Computed values

* NO adlayer on the Al/Ir-terminated IrAl(110) surface, slab cell with a surface area of 1.02 nm²: r2SCAN+rVV10//rev-vdW-DF2 (remark: not checked against measurements; at best metastable in rev-vdW-DF2; may be too high, as it was run without spin) average E_ads at 13.7 adsorbates/nm², negative for exothermic adsorption -1.18 eV
* an adlayer of PF3 on Rh(111), 1.01 nm² cell: RPBE//rev-vdW-DF2 average E_ads at 1.0 adsorbates/nm², negative for exothermic adsorption -1.20 eV, average E_ads at 2.0 adsorbates/nm², negative for exothermic adsorption -1.19 eV, average E_ads at 3.0 adsorbates/nm², negative for exothermic adsorption -1.19 eV, average E_ads at 4.0 adsorbates/nm², negative for exothermic adsorption -1.19 eV, average E_ads at 5.0 adsorbates/nm², negative for exothermic adsorption -0.84 eV, average E_ads at 6.0 adsorbates/nm², negative for exothermic adsorption -0.45 eV
* ruthenium (0001) surface with adsorbed PF3, slab cell with a surface area of 1.02 nm²: optB88-vdW//rev-vdW-DF2 average E_ads at 1.0 adsorbates/nm², negative for exothermic adsorption -1.80 eV, average E_ads at 2.0 adsorbates/nm², negative for exothermic adsorption -1.81 eV, average E_ads at 2.9 adsorbates/nm², negative for exothermic adsorption -1.83 eV, average E_ads at 3.9 adsorbates/nm², negative for exothermic adsorption -1.84 eV, average E_ads at 4.9 adsorbates/nm², negative for exothermic adsorption -1.67 eV, average E_ads at 5.9 adsorbates/nm², negative for exothermic adsorption -1.47 eV
* ethylbenzene/Mo(110) adlayer system, 1.75 nm² cell, PhEt: ethylbenzene: rev-vdW-DF2 (remark: not checked against measurements; at best metastable in rev-vdW-DF2; a forced packing, past saturation) average E_ads at 3.4 adsorbates/nm², negative for exothermic adsorption -1.39 eV
* an adlayer of cod on Ir(111), 1.03 nm² cell, cod: 1,5-cyclooctadiene: optB88-vdW//rev-vdW-DF2 (remark: not checked against measurements; at best metastable in rev-vdW-DF2; a forced packing, past saturation) average E_ads at 4.8 adsorbates/nm², negative for exothermic adsorption 0.72 eV